Calculated properties

| crystal | space group | system | functional | calculated smallest direct gap [eV] |
|---|---|---|---|---|
| (010)-oriented As2 Ba1 Mg1 Sr1 surface | Cmc2_1, No. 36 | film 17.3 angstroms in thickness | PBEsol | 0.878 |